methyl-terminated amorphous SiO2 with residual OH (2.8 Si-CH3 and 1.4 OH per nm²), a model of SiOCH, reaction O-H* + MoOF4 → O-MoF4(OH)*, A = 1.45 nm² per cell by HSE06-D3(BJ)//r²SCAN+rVV10 (remark: not checked against measurements; one patch of a glass that a learned potential made; the slab may have a lower form) → reaction energy to the adsorbed products, relative to the separated reactants -0.24 eV
the reaction SiCl3CH2CHCH2* → CH2CHCH2* + SiCl3* on Si-terminated NiSi2(111) by RPBE//rev-vdW-DF2 (remark: not checked against measurements) → reaction energy at infinite separation of the adsorbed species -0.30 eV
wurtzite CoO(0001) with 5.7 bridging OH per nm² (a model of native cobalt oxide), reaction Ru(tmm)(CO)3 → Ru(tmm)(CO)2* + CO (Ru(tmm)(CO)3 = tricarbonyl(trimethylenemethane)ruthenium), A = 1.40 nm² per cell by HSE06-D3(BJ)//r²SCAN+rVV10 (remark: not checked against measurements) → reaction energy to the adsorbed products, relative to the separated reactants 0.91 eV, overall reaction energy, separated reactants to separated products 0.50 eV, desorption energy of the gaseous by-product -0.42 eV
Si(111):H with one H per top Si, etch step (*Si)2Si(OH)2 + H2O(g) + H2O(g) → (*Si)Si(OH)3 + *SiH + H2O(g) (H2O breaking the Si-Si back bond, with a second H2O as the proton's relay; once the site has reacted with 1 H2O), surface area of 1.15 nm² per cell by HSE06-D3(BJ)//r²SCAN+rVV10 with a CCSD(T) cluster correction (remark: not checked against measurements; other bonds change too) → overall reaction energy, separated reactants to separated products -0.75 eV, energy of the adsorbed product state with respect to the separated reactants -1.02 eV, product desorption energy 0.27 eV
reaction Mo((CH3)3CN)2(N(CH3)2)(NH2)* + H* → Mo((CH3)3CN)2(NH2)* + HN(CH3)2* on Mo/N-terminated β-Mo2N(001) by optB88-vdW//rev-vdW-DF2 (remark: this method puts whole depositions too far uphill; the program warned about an electronic state) → reaction energy at infinite separation of the adsorbed species 0.69 eV
otherwise hydrogen-covered, 2×1-reconstructed (001) surface of silicon, reaction SnCl2(g) → SnCl2* (addition to dangling bonds; the Sn atom bridges the two sites) at the two atoms of one dimer (bare Ge and bare Ge), in-plane supercell area of 2.36 nm² by HSE06-D3(BJ)//r²SCAN+rVV10 (remark: not checked against measurements) → ΔE_rxn (separated reactants → product) -1.42 eV
bare W(110), reaction Mo(PhEt)2 → C16H19Mo* + H* (by C-H scission; Mo(PhEt)2 = bis(ethylbenzene)molybdenum) at a full inhibitor layer of trimethoxy(propyl)silane (bound by Si(nPr)(OMe)3 → SiC5H13O2* + CH2O* + ½ H2; 2.0 per nm²), less one molecule per cell,, 1.48 nm² cell by optB88-vdW//r²SCAN+rVV10 (remark: not checked against measurements; the reference layer relaxed to a lower form) → reaction energy to the adsorbed products, relative to the separated reactants -1.67 eV
the reaction N2* → 2 N* on Ru(0001) by optB88-vdW//rev-vdW-DF2 (remark: not checked against measurements) → reaction energy at infinite separation of the adsorbed species -1.57 eV
reaction AlH2(acac)* → AlH(acac)* + H* on Al/Ir-terminated IrAl(110), acac: acetylacetonate by RPBE//rev-vdW-DF2 (remark: this method puts whole depositions too far uphill; a bond is so stretched that an adsorbate may be little more than its pieces) → reaction energy at infinite separation of the adsorbed species -0.17 eV
reaction TiCpCl* → Ti(Cp)* + Cl* on Si-terminated C54-TiSi2(111) by rev-vdW-DF2 (remark: this method puts whole depositions too far uphill) → reaction energy at infinite separation of the adsorbed species -0.13 eV
dissociation of adsorbed Si2H6 into 2 adsorbed SiH3 on Mo(110) at a F precoverage of 10.7 nm⁻², in-plane cell area 1.12 nm² by RPBE//rev-vdW-DF2 (remark: not checked against measurements; the layer rearranges into a higher form than its reference, and a lower one may exist; an adsorbed state may be short-lived; it may split as it lands; the layer has a lower arrangement that the search missed) → reaction energy at infinite separation of the adsorbed species -2.87 eV
amorphous HfO2 surface bearing 6.7 OH groups per nm², reaction Hf(NMe2)4 → HfC8H24N4(H)* (in which the surface's O-H bond parts, with what it took from the surface in brackets; Hf(NMe2)4 = tetrakis(dimethylamido)hafnium) at a full inhibitor layer of butylphosphonic acid (bound by BuPO3H2 + OH* → PC4H10O3* + H2O; 3.3 per nm²), less one molecule per cell,, A = 1.19 nm² per cell by optB88-vdW//r²SCAN+rVV10 (remark: not checked against measurements; one patch of a glass that a learned potential made) → reaction energy to the adsorbed products, relative to the separated reactants -1.95 eV